DFT results

We ran ωB97X-D3(BJ) on the reactant complex of the gas-phase ligand exchange TaH3Br2 + SiH4 → TaH4Br + SiH3Br (singlet) and found that its H-Si MBO (additional reactant–reactant bond) is 0.19 and its Hirshfeld charge of the first reactant fragment is -0.19 e.